DFT results

compound & space group & case & theory & remark & result \\
\hline
Ni7Cr & P4/mmm & substitutional vanadium on the Cr site, 1 in every 4 substituted & GGA-PBEsol & doubtful & electronic density of states near the Fermi level (within about 0.4 eV) 1.593 states/eV per atom; spin polarization around the Fermi energy -11.90 %; total magnetization of the cell 1.779 μ_B; highest spin moment of any atom 1.121 μ_B \\
CuAgLa2 & P4/mmm & (110) face, 5.2 Å thick film & HSE06 & - & electronic density of states near the Fermi level (within about 0.2 eV) 1.058 states/eV per atom \\
VMnYSi2 & I-4m2 & (100) face, 3.8 Å thick film & GGA-PBEsol & doubtful & mean distance to the closest neighbouring atom 2.471 angstrom; slab thickness d between the centres of the outermost atoms 2.889 angstrom; shortest interatomic distance d_min 2.365 angstrom \\
Y2ScGa6 & P6/mmm & (10-10) surface, 19.0 Å film & GGA-PBEsol & - & mean distance to the closest neighbouring atom 2.647 angstrom; slab thickness d between the centres of the outermost atoms 17.42 angstrom; shortest interatomic distance d_min 2.422 angstrom \\
CuNiSr2 & - & (10-10) thin film, thickness ≈ 7 Å, indices referred to the ordered cell, Co substituted for the outermost Cu & HSE06 & - & highest spin moment of any atom 2.078 μ_B \\
Na2CsP & Pmmn & - & HSE06 & - & calculated largest energy gap near the Fermi level 0.924 eV; calculated energy gap between occupied and unoccupied states 0.924 eV \\
CaSc2Zn9 & C2/m & (100) surface, 8.5 Å film & HSE06 & - & E_vac − EF 3.86 eV \\
SnPb5Se6 & Amm2 & freestanding sheet, 1-layer & rev-vdW-DF2 & doubtful & electron effective mass m* 0.12 m_0 \\
Ti4Rh3 & R-3 & neutral Ti-on-Rh antisite, 28-atom cell & HSE06 & - & electronic density of states near the Fermi level (within about 0.4 eV) 0.684 states/eV per atom \\
PdPt14Mn & P4/mmm & neutral Pt vacancy (V_Pt) (site 4 of 5), 32-atom simulation cell, with respect to the elemental phases & HSE06 & doubtful: it includes the strain energy of another functional's geometry & E_f 1.55 eV \\
Y6AsSe5 & C2/m & (010) face, 18.1 Å thick film & GAM & doubtful: it includes the strain energy of another functional's geometry & E_surf 0.67 J/m² \\
Ta2SnO6 & C2/c & Fe substituting for Ta, 1 in 8 & HSE06 & - & calculated energy gap between occupied and unoccupied states 0.178 eV; total magnetization of the cell 3 μ_B \\
MoTaO4 & Cmmm & (100) face, 13.9 Å thick film & r²SCAN & - & mean distance to the closest neighbouring atom 1.968 angstrom; slab thickness d between the centres of the outermost atoms 13.38 angstrom; shortest interatomic distance d_min 1.869 angstrom \\
Sc6GeAs2Te3 & P-1 & neutral Te-on-Sc antisite (Te_Sc) (next to 1 As, 2 Ge and 3 Te), 36-atom simulation cell, with respect to the elemental phases & GGA-PBEsol & - & E_f 3.26 eV \\
Al2Nb2Ti3 & R-3m & neutral Nb-on-Ti antisite (Nb_Ti) (next to 6 Al, 2 Nb and 6 Ti), 28-atom simulation cell, with respect to the elemental phases & LDA & doubtful: it includes the strain energy of another functional's geometry & E_f 0.18 eV \\
Ca2Rh3P & R-3m & Ni substituting for Rh, 1 in 12 & r²SCAN & - & energy of substitution 0.60 eV \\